CoPt(101) [P4/mmm] on a SrAgP(10-10) [P6_3/mmc] substrate | r2SCAN+rVV10 with HSE06 band edges (remark: this method failed a lab check: a barrier's change between two metals on one substrate) | n-SBH 1.00 eV | p-SBH -0.0615 eV